DFT results

We ran HSE06 on rhombohedral NaHoO<sub>2</sub> (R-3m) (remark: 4f moments left out) and found that its magnetization M is 0.0 μB/atom.
When triclinic K<sub>3</sub>CrOF<sub>5</sub> (P-1) is calculated with r2SCAN+U, the calculated minimum direct energy gap is 2.99 eV.
We ran r²SCAN on monoclinic Na<sub>3</sub>Cu<sub>2</sub>SbO<sub>6</sub> (C2/m) and found that its heat of formation is -1.5 eV per atom.
We ran r²SCAN on monoclinic Li<sub>4</sub>(N<sub>3</sub>)Cl<sub>3</sub> (C2/m) and found that its volumetric mass density is 2.00 g/cc and its cohesion energy is 3.75 eV per atom.